Computed values

Compound & Case & Functional & Remark & Zero-point correction to the forward barrier (with hydrogen) [eV] & Zero-point correction to the forward barrier (with deuterium) [eV] & Zero-point correction to the reverse barrier (with hydrogen) [eV] & Zero-point correction to the reverse barrier (with deuterium) [eV] & Zero-point correction to the reaction energy (with hydrogen) [eV] & Zero-point correction to the reaction energy (with deuterium) [eV] \\
\hline
a regular O atom near the interface of SiO2 on 4H-SiC(1-100) & 2.0 Å into the amorphous SiO2 from interface 1, total charge +1, reaction: among the atoms of H in a bond of the channel, a step that breaks C-H and forms O-H & r2SCAN meta-GGA & one path at one site in one model; a more direct path may be much lower; the products have a lower arrangement; only H's modes are counted; not checked against measurements & -0.125 & -0.089 & -0.120 & -0.085 & -0.005 & -0.004 \\